According to ωB97M-V//ωB97X-D3(BJ), the gas-phase ion-pair formation e⁻ + Si(nBu)F2 → Si(nBu)F⁺ + F⁻ + e⁻ (remark: not checked against measurements) has a thermodynamic energy threshold E_thr at 0 K of 9.75 eV.
According to B2GP-PLYP-D3(BJ)//ωB97X-D3(BJ), the gas-phase dissociative electron attachment e⁻ + ZnEt(SiMe3) → ZnEt⁻ + SiMe3 (remark: not checked against measurements) has a thermodynamic energy threshold E_thr at 0 K of 2.07 eV.
At the B2GP-PLYP-D3(BJ)//ωB97X-D3(BJ) level, the gas-phase dissociative electron attachment e⁻ + SiMe3(CH2Ph) → SiMe2(CH2Ph) + CH3⁻ (remark: not checked against measurements) shows a thermodynamic energy threshold E_thr at 0 K of 3.89 eV.
At the B2GP-PLYP-D3(BJ)//ωB97X-D3(BJ) level, the gas-phase reaction e + Mo(O)HCl → MoOCl + H⁺ + 2e (remark: not checked against measurements) shows a thermodynamic energy threshold E_thr at 0 K of 16.45 eV.
At the B2GP-PLYP-D3(BJ)//ωB97X-D3(BJ) level, the gas-phase reaction e + C2H5Br → CH2BrCH2 + H⁺ + 2e (parent molecule: bromoethane) (remark: this method's mean absolute error is over its lab check's limit) shows a thermodynamic energy threshold E_thr at 0 K of 17.70 eV.
At the r²SCAN-D4//ωB97X-D3(BJ) level, the gas-phase dissociative ionization e⁻ + MoCpH(CO) → MoH(CO)⁺ + Cp + 2 e⁻ (remark: not checked against measurements) shows a thermodynamic energy threshold E_thr at 0 K of 11.02 eV.
According to B2GP-PLYP-D3(BJ)//ωB97X-D3(BJ), the gas-phase ion-pair formation e⁻ + InMe(SMe) → InMe⁺ + SMe⁻ + e⁻ (remark: not checked against measurements) has a thermodynamic energy threshold E_thr at 0 K of 7.14 eV.
According to PBE0-D3(BJ)//ωB97X-D3(BJ), the gas-phase electron-impact dissociative ionization e + SiHClBrI → SiClBrI⁺ + H + 2e (remark: not checked against measurements) has a thermodynamic energy threshold E_thr at 0 K of 11.11 eV.
At the PBE0-D3(BJ)//ωB97X-D3(BJ) level, the gas-phase dissociative ionization e⁻ + AlMe2(OH) → AlMe(OH)⁺ + CH3 + 2 e⁻ (remark: not checked against measurements) shows a thermodynamic energy threshold E_thr at 0 K of 10.05 eV.
According to r²SCAN-D4//ωB97X-D3(BJ), the gas-phase dissociative electron attachment e⁻ + Ga(NEtMe)3 → Ga(NEtMe)2 + NEtMe⁻ (remark: not checked against measurements) has a thermodynamic energy threshold E_thr at 0 K of 2.30 eV.
At the r²SCAN-D4//ωB97X-D3(BJ) level, the gas-phase dissociative ionization e⁻ + Ni(OMe)2 → Ni(OMe)⁺ + OCH3 + 2 e⁻ (remark: not checked against measurements) shows a thermodynamic energy threshold E_thr at 0 K of 11.48 eV.
At the r²SCAN-D4//ωB97X-D3(BJ) level, the O⁻ + TaBr2⁺ ion-pair channel of gas-phase TaOBr2 under electron impact (remark: not checked against measurements) shows a thermodynamic energy threshold E_thr at 0 K of 14.28 eV.